Computed values

DFT-HSE06 run on Li5AlTe4 in Pmmn finished: calculated direct band gap = 3.07 eV